Calculated properties

When an ultrathin sheet of SnPtS₂TeSe is calculated with DFT-LDA, the energy of mixing from SnPtS2Se2 and SnPtS2Te2 as such sheets is 1.962 meV/atom.